HSE06 run on alpha-Al2O3 in R-3c, Y on Al's site next to interstitial O, charge +1, spin 1/2, about C1 symmetry, nucleus: Al with 6 O at 1.77 to 1.96 Å, 1.79 Å from the atom with the most spin (remark: the isotropic part lacks core polarization) finished: principal ²⁷Al hyperfine coupling of smallest magnitude = -14.1 MHz, principal ²⁷Al hyperfine coupling of second-largest magnitude = -18.2 MHz, ²⁷Al principal hyperfine constant A_ii (largest in magnitude) = -18.9 MHz
DD-RSH-CAM run on Al5Y3O12 garnet, Y-site Ir (Ir_Y) (remark: spin-orbit coupling matters here, and is left out; less sure for a partly filled d or f shell; a charge may not be stable; the carriers may be the host's own; the host's gap may be too wide) finished: transition level (3+/4+) above E_v = 0.23 eV, transition level (3+/4+) below E_c = 7.85 eV
ωB97M-V/SMD//B3LYP-D4 run on oxidation of the Ga–P bond in the GaP cluster model Ga(OH)2(H2O)-PH2 by H2O2 in aqueous solution, 4 additional explicit water molecules, 1 M etchant, stepwise oxidation (remark: this method missed its lab check; the change with temperature is unreliable; probably too high, as this functional overestimates saddles with a long O-O bond; the metal has fewer neighbors than in many solids, so may react far more easily than its film; the metal may hold too few waters; ωB97M-V's barriers on metals are below measured ones) finished: Gibbs free energy of activation ΔG‡ at 80 °C for the greatest climb from the reactants or any previously reached minimum = 104.5 kJ mol⁻¹, per-bond log10 TST rate (rate in s⁻¹) for 1 M etchant at T = 80 °C = -2.6
ωB97X-D3(BJ) run on reactant complex of the gas-phase abstraction ScCp2Cl + SiH3 → ScCp2 + SiH3Cl, doublet spin state finished: ΔS(298 K, 1 bar) relative to separated reactants = -162.1 J/(mol K), internuclear distance R(Sc–Si) of the additional bond between the two reactant fragments = 2.80 Å, MBO(Sc–Si) for the additional bond between reactants 1 and 2 = 0.44, Hirshfeld fragment charge (first reactant) = 0.01 e, summed atomic spin populations Σρ_spin of the reactant 1 fragment = 0.47
binary-encounter-Bethe (BEB) theory on G0W0 levels//ωB97X-D3(BJ) run on gaseous IrH(chd), name: (1,3-cyclohexadiene)hydridoiridium (remark: not checked against measurements) finished: electron-impact TICS at 50 eV = 23.3 Å², electron-impact TICS at 70 eV = 24.1 Å², electron-impact TICS at 100 eV = 23.2 Å², electron-impact TICS at 200 eV = 18.2 Å², electron-impact TICS at 500 eV = 10.6 Å², electron-impact TICS at 1000 eV = 6.39 Å²
HISS run on near-interface V_N–H defect in the Al2O3/GaN(0001) stack, distance from interface 1 4.1 Å, within GaN, (0001) Ga-face in contact with Al2O3 (remark: one site in one model; the passivant doesn't stay bonded at the defect; its depth differs with its charge; not checked against measurements) finished: H binding energy at fixed charge state q = +3 (free-atom reference, positive = bound) = 1.87 eV, hydrogen binding energy referenced to the free atom (Fermi energy at the GaN valence-band maximum, positive if favourable) = 2.68 eV
HSE06 run on monoclinic HfO2 in #14, Hf-site Al adjacent to Hf-site Sc (Al_Hf–Sc_Hf), charge -1, spin 1/2, about C1 symmetry, nucleus: Hf with 7 O at 2.07 to 2.22 Å, 3.14 Å from the atom with the most spin (remark: this charge is never the stable one) finished: integrated spin magnetization in the atom's Voronoi volume = -0.004 electrons, N_d↑ − N_d↓ in the atom's PAW sphere = -0.004 electrons
HSE06 ΔSCF run on SiO2 on polar-face GaN, Ga atom (bonded to 2 O at 1.78 to 2.04 Å and 2 N at 1.91 to 1.92 Å; 2.0 Å from the defect's centre; 0.7 Å into the GaN from the interface at the Ga face (0001) of GaN) at an N vacancy (charge 0; spin moment 1 μB; 1.3 Å into the GaN from the interface at the Ga face (0001) of GaN) in a stack (remark: atoms' shifts narrowly missed their lab check; one small model of the interface; the mean of any spin-split line; atoms move off their sites) finished: Ga 2p core-level shift (CLS) referenced to the same atom in the defect-free cell = 0.37 eV
HSE06 run on an O vacancy with added SH near the interface of amorphous SiO2 on amorphous InGaZnO4, 0.8 Å into the amorphous InGaZnO4 from interface 1 (remark: one site in one model; a lower structure may be missing; the passivant doesn't stay bonded at the defect; includes a wider rearrangement of the stack; an unsure charge correction; not checked against measurements) finished: passivation reaction energy (negative if exothermic) exchanging atoms with orthorhombic S8 and H2 molecules (Fermi level at mid-gap of amorphous InGaZnO4) = -2.97 eV, defect passivation energy using H2S precursor, 1/2 H2 released, mid-gap Fermi level of amorphous InGaZnO4 (negative = energy released) = -2.54 eV
r2SCAN run on non-crystalline In–Ga–Zn oxide with [In]:[Ga]:[Zn] = 1:1:4, Zn atom (bonded to 4 O; 3.63 Å from the defect) at an O vacancy with one H 2.9 Å away (charge -1; as H on metal; the missing O was bonded to 4 Zn; the metals nearest to the vacant site are Zn at 1.1 Å, Zn at 1.6 Å, Zn at 2.2 Å, Zn at 3.2 Å and Zn at 3.3 Å) (remark: such values missed their lab check; a learned potential made the glass; metals trap two of the electrons, and in HSE06 such forms are almost never as stable as charge +1; includes a lasting rearrangement of the glass) finished: C_Q (e²qQ/h) of ⁶⁷Zn = -20.5 MHz, η_Q = 0.61
DLPNO-CCSD(T)/CBS//B3LYP-D4 plus ωB97M-V/SMD solvation run on the aqueous cleavage of the Si-C bond of Si(OH)3-CH3 (a cluster model of a low-k organosilicate) by OH⁻, 2 further explicit waters, etchant at 1 mol/L, associative path (remark: this method missed its lab check; B3LYP-D4 and ωB97M-V disagree, so the saddle may be misplaced) finished: Gibbs free energy of activation ΔG‡ at 25 °C for the greatest climb from the reactants or any previously reached minimum = 123.3 kJ mol⁻¹, per-bond log10 TST rate (rate in s⁻¹) for 1 M etchant at T = 25 °C = -8.8
r2SCAN run on interstitial H defect near the interface between SiO2 and Si(001) under a 1.5% tensile biaxial strain, host a-SiO2, depth from interface 1: 1.2 Å, bonded neighbors: 1 Si at q = +1, 1 H at q = -1 (remark: one site in one model; includes a wider rearrangement of the stack; its rebonding leaves an atom further out short of a bond; the defect moves or rebonds away from this site; the H stays a proton, with its electrons on the stack's own atoms; not converged with the cell's size; its depth differs with its charge; the same calculation in HSE06 missed its lab check) finished: effective correlation energy U_eff at charge state 0 = -0.60 eV
r2SCAN + Landauer transport run on W at the Σ3(112)[1-10] symmetric tilt GB in fcc Rh, substitutional (Rh replaced), solute loading 1.41 atoms per nm² (remark: this method missed its lab check on pure metals' clean boundaries; the solute hardly binds there; the solute's site lies off the boundary plane; may not be converged) finished: segregation-induced change in GB specific resistance = 0.046 fΩ m², area-specific resistance = 0.414 fΩ m², mean reflection coefficient for electrons = 48.9 %, Landauer conductance per unit area = 1.182 ×10¹⁵ S/m²
PBEsol run on β-Si3N4(0001) with surface densities of 6.0 nm⁻² for OH and 6.0 nm⁻² for NH, band of the antisymmetric C-H stretch of CH3 bonded to Si (6 modes per cell) at the reacting site after the step O-H* + SiMe3(NMe2) → O-SiMe3* + HNMe2, slab model with a cell area of 1.5 nm² (remark: such values missed their lab check in r2SCAN+rVV10; the product may have lower forms) finished: intensity-weighted harmonic frequency ΣI_iω_i/ΣI_i = 3030 cm^-1
r2SCAN run on CuI in #216, under (111)[11-2] shear, all other stress components relaxed finished: minimum eigenvalue of the acoustic tensor at 42% shear strain = 1.6 GPa
r2SCAN run on ZrN in #225, Zr-site Y (Y_Zr) (remark: not checked against measurements) finished: dissolution energy of Y with elemental bulk Y and Zr as reference states = 0.03 eV